- methylated amorphous SiO2 (a model of SiOCH), with 2.8 Si-CH3 and 1.4 OH per nm², tricarbonyl(trimethylenemethane)ruthenium adsorbed, 1.45 nm² cell: transition-state theory on HSE06-D3(BJ)//r²SCAN+rVV10 (remark: not checked against measurements; one patch of a glass that a learned potential made; the slab may have a lower form) k$_{B}$ T² d ln k$_{des}$/dT for molecular desorption at 250 °C 0.59 eV, log10 of the molecular desorption rate constant in s⁻¹ at 150 °C 10.5, log10 of the molecular desorption rate constant in s⁻¹ at 250 °C 11.8, log10 of the molecular desorption rate constant in s⁻¹ at 350 °C 12.7